r²SCAN run on a-InGaZnO₄, Zn atom (bonded to 5 O; 3.63 Å from the defect) at interstitial H (charge +1; as a hydroxyl; nearest metals Zn at 2.4 Å, Zn at 2.5 Å, Zn at 2.6 Å, In at 2.7 Å and Zn at 2.9 Å) (remark: not checked against measurements; a learned potential made the glass; includes a lasting rearrangement of the glass; without the cell's charged background, about 0.2 eV higher per unit of positive charge; with the core hole its sign may differ) finished: Zn 1s binding energy shift in the initial-state approximation, relative to the Zn mean in the pristine film = 0.09 eV, defect-induced initial-state shift in the Zn 1s binding energy of the same atom = 0.03 eV